Simulation summary

compound	symmetry	system	functional	remark	result	lab value
Ti2MnF9	P-3m1	-	r²SCAN+rVV10	-	calculated widest gap near the Fermi level 2.356 eV; calculated gap between filled and empty levels 0.000 eV	-
ordered Mg0.5Cd0.5S0.5Se0.5	Cm	-	DFT-PBEsol	-	hole mass (harmonic mean over directions) 0.505 m_e; shear modulus (Hill average) 15.79 GPa; Young's modulus (Hill average) 43.13 GPa; Poisson's ratio (Hill average) 0.366; longitudinal speed of sound in a polycrystal 4.285 km/s	-
CsTmS2	R-3m	-	DFT-PBEsol	-	volume 28 Å³ per atom	-
MnAl6Si2	P-62m	(10-10) surface, 5.9 Å thick layer	HSE12s	-	density of states within about 0.2 eV of the Fermi level 0.291 states/eV per atom; largest spin moment on one atom 3.380 μB	-
Sn2NiF6	-	Pt substituting for Ni in a sheet, 1 in 4	LDA+U	doubtful: a missing or small moment may come from starting with too little spin, or none	net spin moment of the cell 4 μB	-
MgZnO2	Cmmm	neutral Zn vacancy (site 2 of 2), 24-atom cell	DFT-r2SCAN	-	mean outward shift of the defect site's first shell of neighbours 0.125 Å; largest shift of a host atom 0.153 Å	-
K2FeO6I	Fm-3m	neutral point defect Fe_I, 40-atom simulation cell, with respect to the elemental phases	DFT-HSE06	not the ground state; doubtful: it includes the strain energy of another functional's geometry	defect formation energy 1.8 eV	-
Hf4RuZn3	P4/mmm	-	DFT-HSE06	-	calculated band gap 0.0 eV	-
NpOI	P4/nmm	ultrathin sheet, N = 2 layers	rVV10	-	net moment 1.3 μB per atom	-
Mg2CdZnTe4	R3m	neutral Mg-on-Cd antisite, 32-atom cell, from the pure elements	DFT-r2SCAN	-	defect formation energy -1.0 eV	-
TiMoCoAl	F-43m	point defect Fe_Mo, substitution level 1/8	DFT-r2SCAN	-	lattice constant a 6.114 Å; mean distance from the doped site to its 8 nearest neighbours 2.592 Å; change in volume per atom -1.110 %	-
GeSc2Te4	I-4m2	-	DFT-r2SCAN	-	energy of formation -0.9 eV per atom	-
Y3Ru2Al9	Immm	neutral point defect V_Al (8-fold site), 28-site supercell	HSEsol	doubtful: the average over energy may be far from the value at the Fermi level itself, and can even change the other way	density of states within about 0.4 eV of the Fermi level 0.405 states/eV per atom	-
Fe4Zn3	-	(001) thin film, film thickness ~10 Å, {100}-oriented with respect to the parent cubic axes, In in place of the outermost Zn	DFT-r2SCAN	-	density of states within about 0.2 eV of the Fermi level 0.801 states/eV per atom; spin polarisation near the Fermi level -54.60 %; largest spin moment on one atom 2.758 μB	-
Ni	-	-	MS0	-	net moment 0.8 μB per atom	saturation moment per atom = 0.616 μB (fcc, ground state, T = 0)
CaLaCuGa	F-43m	-	DFT-r2SCAN	-	energy of formation -0.3 eV per atom	-